formula	space group	functional	E − E(P-31m) [meV/atom]
rhombohedral AgCu8	R-3	DFT-r2SCAN	0.62